Crystal; Space group; System; Functional; Result
Rh2Cu; Pmmn; -; GGA-PBEsol; magnetic moment 0.00 Bohr magnetons per atom
Mg6Zr2H; P3m1; -; r²SCAN; calculated band-gap energy 0.00 eV
molybdenum monoarsenide; I4_1md; -; r²SCAN; "volumetric mass density 8.76 g cm⁻³; formation energy with respect to competing phases 75 meV per atom; cohesion energy 4.48 eV per atom; D(EF) 0.67 per eV per atom"
tetradymite-type Hf2PTe2; -; (0001)-oriented surface; r²SCAN; E_vac − EF 5.00 eV